Within r²SCAN+SOC, GeSi4C4Sn (Cm) is found to have a D(E) averaged from about 0.4 eV below to about 0.4 eV above E$_F$ of 0.096 states/eV per atom. Within DFT (PBEsol), a neutral Os vacancy defect in Ba$_6$Os$_2$N$_6$O (R$\bar{3}$, No. 148) (calculated in a cell of 30 atoms) is found to have a D(E) averaged from about 0.4 eV below to about 0.4 eV above E$_F$ of 0.543 states/eV per atom, a spin polarization ratio near the Fermi energy of 5.77 %, a total magnetization of the cell of 3.018 Bohr magnetons and a largest local magnetic moment (spin contribution) of 0.283 Bohr magnetons.